Computed values

K2BeSi4O10 in #14 by r2SCAN => hole mass (at 11° from a) 16 m_e, hole mass (at 11° from the normal to the ab plane) 22 m_e, hole mass (along b) 46 m_e
Ag2In8Ga in #12 by r2SCAN => reflectance (450 nm) 84 %, reflectance (550 nm) 86 %, reflectance (633 nm) 86 %, reflectance (650 nm) 86 %